Calculated properties

Rb3Pb2SnCl9 (space group P-3m1) / r2SCAN+rVV10 / mean Rb Bader volume 33.7 Å^3 / mean Pb Bader volume 22.8 Å^3 / mean Sn Bader volume 20.8 Å^3 / mean Cl Bader volume 37.2 Å^3
Co₃Cr₃Te₂O₁₆ (space group Cm) / r2SCAN+U / mean Co Bader volume 7.3 Å^3 / mean Cr Bader volume 7.2 Å^3 / mean Te Bader volume 8.9 Å^3 / mean O Bader volume 12.3 Å^3
BGGS (space group C2/c) / r2SCAN+rVV10 / mean Ba Bader volume 28.0 Å^3 / mean Ga Bader volume 12.8 Å^3 / mean Ge Bader volume 13.4 Å^3 / mean S Bader volume 31.3 Å^3
Th₂Ga (space group I4/mcm) / DFT-r2SCAN / mean Th Bader volume 29.9 Å^3 / mean Ga Bader volume 23.5 Å^3